First-principles data

In experiments on Ca3N2 (α, anti-bixbyite, Ia-3), the band gap is 1.55 eV. According to r²SCAN, tricalcium dinitride (Ca₃N₂) in R-3m has a computed energy band gap of 0.00 eV.
At the r2SCAN+rVV10 level, ReBrCl₃ in Pbca shows a computed energy band gap of 1.36 eV.